Computed values

r2SCAN with HSE06 band edges run on ZrO2 [Pca21], Bi on Zr's site, with the pure elements as reservoirs (remark: not checked against measurements) finished: formation energy with Fermi level in mid gap = 7.99 eV, most stable charge with Fermi level in mid gap = -1 e